Calculated properties

Q: What does mTASK give for a tantalum dopant on a vanadium site (9-fold site) in tetragonal V3Al (No. 123) (Ta doping level: 16.7%)?
A: The average DOS within approximately ±0.4 eV of the Fermi level is 0.693 states/eV per atom.

Q: What does EAM (force field) give for the (110) surface of tetragonal Fe2CoPt2Ni (No. 99) (t_film = 5.6 Å)?
A: The surface energy is 2.42 J m⁻².

Task: estimate the Hartree-Fock result for a germanium dopant on an aluminum site (site 1 of 5) in trigonal ScAl5N6 (No. 156) (1 of 20 replaced).
Answer: net spin magnetisation per cell 1 Bohr magnetons and maximum site-projected spin moment 0.069 Bohr magnetons

Q: What does DFT-PBEsol give for a tantalum dopant on a titanium site in tetragonal Ti2FePt (No. 123) (1 of 16 replaced)?
A: The average DOS within approximately ±0.4 eV of the Fermi level is 0.902 states/eV per atom.

Task: estimate the DFT (r2SCAN) result for a neutral antimony-site vacancy (4-fold site) in tetragonal Ba2Pd4SnSb3 (No. 115) (30-atom supercell, referenced to the pure elements).
Answer: formation enthalpy 1.89 eV

Q: What does DFT (r2SCAN) give for a neutral Ga interstitial in SrPd2ZnGa (I-4m2) (25-atom cell)?
A: The average DOS within approximately ±0.4 eV of the Fermi level is 0.423 states/eV per atom.

Task: estimate the DFT-PBEsol result for Mg substituting for Ag in NaY2AgSe4 (P2/m) (1 in 4).
Answer: calculated largest Eg near the Fermi energy 1.367 eV and calculated energy of the lowest unoccupied state relative to the highest occupied state 0.000 eV

Q: What does r2SCAN+SOC give for a neutral selenium-site vacancy in tetragonal AuGa2Se4 (No. 111) (28-atom supercell)?
A: The average DOS within approximately ±0.4 eV of the Fermi level is 0.362 states/eV per atom.

Q: What does r2SCAN+rVV10 give for Ga substituting for Si (site 2 of 5) in GeSi7 (Pmm2) (1 in 28)?
A: The calculated largest Eg near the Fermi energy is 0.258 eV and the calculated energy of the lowest unoccupied state relative to the highest occupied state is 0.000 eV.

Task: estimate the DFT-PBEsol result for rhombohedral Cd4ZnSe5 (No. 160).
Answer: enthalpy of formation -0.57 eV per atom

Task: estimate the r2SCAN+rVV10 result for a silicon dopant on a tin site in rhombohedral SrSnO3 (No. 167) (1 of 8 replaced).
Answer: calculated largest Eg near the Fermi energy 2.530 eV and calculated energy of the lowest unoccupied state relative to the highest occupied state 2.530 eV
Measurements on undoped SrSnO3 (Pnma) find a band gap of 3.93 eV.

Q: What does DFT-PBEsol give for monoclinic MnPdPt4 (No. 12) (remark: not the ground state)?
A: The average DOS within approximately ±0.4 eV of the Fermi level is 1.161 states/eV per atom, the spin polarization around the Fermi energy is 22.10 %, the Voigt–Reuss–Hill shear modulus is 76.84 GPa, the VRH Young's modulus is 208.2 GPa, the highest phonon frequency at q = 0 for the cell used in the calculation is 218.2 cm-1 and the maximum site-projected spin moment is 3.698 Bohr magnetons.